[LC-ωPBE] Li2MgZnBi2 (P-4m2), at the lattice parameters of Li2MgZnSb2: calculated E_gap = 4.62 eV
[DFT-r2SCAN] CuHg2GaTeS3 (P1) (remark: doubtful: the gap is so narrow that the bands may be inverted): me* = 0.06 mₑ
[DFT-PBEsol] Sr3CaHg2Ge2 (P-4m2): cell volume per atom = 27.6 Å^3/atom
[DFT-PBEsol] Sr2Zn2OSe2F2 (I4/mmm): C33 = 74.93 GPa, C44 = 31.34 GPa, Poisson's ratio (Hill) = 0.307, longitudinal wave speed cL in a polycrystal = 4.503 km/s, polycrystalline transverse sound velocity = 2.376 km/s, θD from elastic constants = 307.6 K